compound & system & method & remark & result \\
\hline
the second transition state in the aqueous cleavage of the W-O bond of WO2(OH)-OWO2OH (a cluster model of WO3) by H3PO4 & 6 further explicit waters, etchant at 1 mol/L, a path on which the metal first binds the new group; at this point: W-O breaks & B3LYP-D4/C-PCM & the vibrations don't confirm a saddle & tungsten–oxygen separation along the bond to the leaving group 3.023 Å; imaginary frequency magnitude 13 cm-1 \\
a 6-atom Sb cluster on hydroxylated monoclinic HfO2(-111), with 2.3 terminal OH and 2.3 bridging OH per nm² & unreacted with the surface & HSE06+D3(BJ)//r2SCAN+rVV10 & the same calculation in r2SCAN+rVV10 missed its lab check & E$_{upright}$/heaped − E$_{flat}$ -1.44 eV \\
SiI$_{2}$CH$_{3}$* → CH$_{3}$* + SiI$_{2}$* on Si-terminated Mo$_{5}$Si$_{3}$(110) & - & r2SCAN+rVV10//rev-vdW-DF2 & not checked against measurements & reaction energy with each species adsorbed separately -0.27 eV \\
gaseous Nb(tBu)F4⁻ & doublet, anion of: (tert-butyl)tetrafluoroniobium & ωB97X-D3(BJ) & - & Hirshfeld partial charge on niobium 0.75 e; Hirshfeld charge q(tBu) -0.35 e; algebraically smallest Hirshfeld charge of an individual fluorine atom -0.38 e; most positive Hirshfeld charge on a single F atom -0.32 e; Hirshfeld spin density on Nb 0.83; Hirshfeld spin population on the CMe3 ligand 0.04 \\
amorphous Al$_{2}$O$_{3}$ with an amorphous ZrO$_{2}$ overlayer & Zr atom (bonded to 7 O at 2.08 to 2.23 Å; 2.2 Å from the defect's centre; 4.0 Å into the amorphous ZrO2 from the interface) at an O vacancy (charge +2; 4.1 Å into the amorphous ZrO2 from the interface) in a stack & r2SCAN ΔSCF on HSE06 geometries & atoms' shifts narrowly missed their lab check; one small model of the interface; includes a wider rearrangement of the stack & Zr 3d BE shift (reference: mean peak position inside the amorphous ZrO$_{2}$, defect absent) 0.47 eV \\
hydroxylated monoclinic ZrO$_{2}$($\bar{1}$11) surface (4.5 bridging OH/nm²) & O atom (bonded to C, and to Zr of the surface; one of 2 alike) of intact adsorbed CO2, coverage = 0.75/nm2 & PBEsol ΔSCF on r2SCAN+rVV10 geometries & its lab check passed, but had no case like this; a bond of the surface opens & BE(O 1s) relative to E$_{vac}$ of the surface prior to adsorption (single-line experimental calibration) 536.59 eV; O 1s binding energy shift relative to the substrate peak 1.76 eV \\
2-atom nickel cluster adsorbed on the α-cristobalite SiO$_{2}$(101) surface bearing 2.4 trimethylsiloxy and 2.4 OH groups per nm² & no chemical reaction with the support & HSE06+D3(BJ)//r2SCAN+rVV10 & the same calculation in r2SCAN+rVV10 missed its lab check; an atom lies within the surface; rests on an intact structure that is metastable against reacting with the surface & E$_{upright}$/heaped − E$_{flat}$ 0.25 eV \\
V/N co-substituted polar orthorhombic HfO$_{2}$, V at 12.5% of the cation sublattice and N at 6.25% of the anion sublattice & fully relaxed, one Hf$_{28}$V$_{4}$O$_{60}$N$_{4}$ special quasirandom structure (SQS), single-domain, x_1 along the long axis and x_3 along P, with P referenced to fluorite & PBEsol & not checked against measurements & e33 -1.88 C m⁻²; e31 -2.68 C m⁻²; e32 -1.50 C m⁻²; e15 -0.47 C m⁻²; e24 0.58 C m⁻² \\